1. Re₂FeAl (#47): PBEsol (remark: doubtful) density of states within about 0.4 eV of the Fermi energy 0.856 states/eV per atom, largest atomic spin magnetic moment 1.003 μB
2. CoCu₇ (#69): r²SCAN atomic volume 11 Å3/atom
3. hexagonal close-packed Pb, input structure in space group C2/m: PET-OMAD-S (machine-learned potential) θ_D from elastic constants 88.37 K; vs experiment: Pb (phase not stated): Debye temperature 105 K (limit as T approaches 0 K)
4. AlO (Immm): r2SCANh calculated energy band gap 2.8 eV
5. AuAsO₂ (#11): r²SCAN (remark: doubtful: it relaxed to a cell whose proportions differ from the given one's by over 8%) ⟨ε_∞⟩ 6.260, long-wavelength refractive index n_∞ averaged over polarisation directions 2.502
6. K2AcLuSe4 (P2/m): r2SCAN+SOC atomic volume 31 Å3/atom
7. VPd (#129): r²SCAN density of states within about 0.2 eV of the Fermi energy 0.990 states/eV per atom, direction-averaged ω_p 5.080 eV, intraband plasma frequency ω_p (E ∥ ab) 5.707 eV, ρ × λ (directional average) 8.153 10⁻¹⁶ Ω m², ρλ perpendicular to the c-axis 6.439 10⁻¹⁶ Ω m², c-axis resistivity–mean free path product 17.43 10⁻¹⁶ Ω m²
8. Ti2AlSiGe (Imm2), on the lattice of Hf2AlSiGe: PET-OMat-S (machine-learned potential) wavenumber of the lowest-lying optical phonon at the Brillouin zone centre (negative if imaginary) 49.92 cm⁻¹
9. Fe₂AlGe (#225): LDA atomic volume 11 Å3/atom
10. Cu₃AsSe₄ (#121), -0.8% [001] uniaxial strain: r²SCAN density of states within about 0.2 eV of the Fermi energy 0.257 states/eV per atom
11. In₄GaAl₃Sb₈ (#119): PET-MAD-S 1.6+D3(BJ) (machine-learned potential) wavenumber of the lowest-lying optical phonon at the Brillouin zone centre (negative if imaginary) 32.90 cm⁻¹, lattice thermal conductivity at 300 K, averaged over x, y and z 12.09 W/(m·K), κ_L perpendicular to c at 300 K 12.51 W/(m·K), c-axis lattice thermal conductivity at 300 K 11.25 W/(m·K), Tr(κ_L)/3 at 300 K with zero isotopic mass variance 12.17 W/(m·K)
12. Ti₃NbCo₄Ni₂Al₂ (#8): LDA (remark: doubtful: it includes the strain energy of another functional's geometry) mixing energy relative to Ti₂Co₂NiAl and Nb₂Co₂NiAl in the Cmmm structure 18.60 meV atom⁻¹